DFT results

| Compound | System | Theory | Remark | Infrared intensity per cell for polarization perpendicular to the surface [km/mol] |
|---|---|---|---|---|
| hydroxylated (101) face of α-cristobalite SiO2 with 4.9 OH nm⁻² present as single silanols | band of the antisymmetric C-H stretch of CH2 bonded to C and O (the lower in wavenumber of 2 such; one mode per cell) at the reacting site after the step O-HfCl3* + glycol → O-HfCl2(OCH2CH2OH)* + HCl (earlier: HfCl4 binds at O-H and loses Cl as HCl), 1.6 nm² surface cell | rev-vdW-DF2 | not checked against measurements; the product may have lower forms | 7.8 |